First-principles data

F on O's site in amorphous InGaZnO4 of low density (5.24 g/cm³), at an O site originally bonded to Ga at 1.82 Å, Zn at 1.90 Å, In at 2.11 Å by HSE06 (relaxed in HSE06) (remark: a learned potential made the glass; not checked against measurements; one site in one model) -> (+/−) CTL below the CBM -0.19 eV